{"formula": "BaFe4O7", "sg": "P63/m", "xc": "r²SCAN+U and HSE06", "strongest infrared line [cm-1]": 575, "strongest infrared line's intensity [km/mol]": 2485, "total infrared intensity [km/mol]": 10376, "highest polar longitudinal frequency [cm-1]": 811}